4H-silicon carbide, substitutional manganese impurity at the carbon site, 4H polytype, quasi-cubic (k) C site, charge +1, 2 unpaired electrons, Mn relaxed off the site, like an interstitial beside a vacancy, no free-carrier scattering, averaged over directions | HSE06 (partly with r²SCAN force constants) + T-matrix and Boltzmann transport (remark: the same calculation in r2SCAN missed its lab check on dopants that give free carriers; the defect's scattering is probably a little low; leaves out scattering by the defect's spin or reorientation; rough, as it's largely extrapolated to long waves; from a small supercell, whose images affect the defect strongly) | 300 K lattice thermal conductivity at a defect density of 1E21 cm-3: 63.2 W m-1 K-1
zinc-blende InAs (F-43m), interstitial Mg, charge +2, no free-carrier scattering, 1e20 defects/cm³ | PBEsol (partly with r²SCAN force constants) + T-matrix and Boltzmann transport (remark: the same calculation in r2SCAN missed its lab check on dopants that give free carriers; the defect's scattering is probably a little low; the host's gap nearly or wholly closes in this functional) | κ$_L$ (300 K, boundary MFP 20 nm): 2.42 W m-1 K-1 | κ$_L$ (300 K, boundary MFP 100 nm): 4.73 W m-1 K-1 | κ$_L$ (300 K, boundary MFP 1000 nm): 9.23 W m-1 K-1
α-Al2O3 (R-3c), Ta on Al's site, neutral, 2 unpaired electrons, 1e20 defects/cm³, averaged over directions | HSE06 (partly with r²SCAN force constants) + T-matrix and Boltzmann transport (remark: the same calculation in r2SCAN missed its lab check; leaves out scattering by the defect's spin or reorientation; may not be converged in the phonon mesh; the force constants are rough) | lattice thermal conductivity κ$_L$ at 300 K in the mass-only approximation for defect scattering: 26.7 W m-1 K-1 | LTC at 300 K with the defect modelled solely by changes in interatomic force constants: 30.4 W m-1 K-1